| Formula | System | Method | Remark | Thermochemical threshold at 0 K [eV] |
|---|---|---|---|---|
| gas-phase electron-impact dissociative ionization Mo(CO)2(NH3) + e⁻ → NH3⁺ + Mo(CO)2 + 2e⁻ | - | PBE0-D3(BJ)//ωB97X-D3(BJ) | not checked against measurements; a ground state's spin is unsure | 11.25 |
| electron-impact dissociative attachment of CHBrI gas forming CHI and Br⁻ | - | ωB97M-V//ωB97X-D3(BJ) | not checked against measurements; a ground state's spin is unsure | -0.23 |
| Cl-atom loss on electron ionization of gaseous WCl2(OH) (products: WCl(OH)⁺ + Cl + 2 e⁻) | - | ωB97M-V//ωB97X-D3(BJ) | not checked against measurements | 11.84 |
| gas-phase electron-impact dissociative ionization GeF2(NH2) + e⁻ → NH2⁺ + GeF2 + 2e⁻ | - | B2GP-PLYP-D3(BJ)//ωB97X-D3(BJ) | not checked against measurements | 12.44 |
| gas-phase dissociative electron attachment e⁻ + SiEtF → SiF + C2H5⁻ | - | r2SCAN-D4//ωB97X-D3(BJ) | not checked against measurements | 3.21 |
| reaction MoO2Br2(g) + e⁻ → MoOBr2⁻(g) + O(g) | - | PBE0-D3(BJ)//ωB97X-D3(BJ) | not checked against measurements | 3.78 |
| the gas-phase ion-pair formation e⁻ + InMe3(py) → InMe3⁻ + pyridine⁺ + e⁻ | py: pyridine | B2GP-PLYP-D3(BJ)//ωB97X-D3(BJ) | not checked against measurements | 9.71 |
| gas-phase dissociative electron attachment e⁻ + HfCl3(dmp) → HfCl3⁻ + dmp | dmp: 3-dimethylaminopropyl | ωB97M-V//ωB97X-D3(BJ) | not checked against measurements | 2.88 |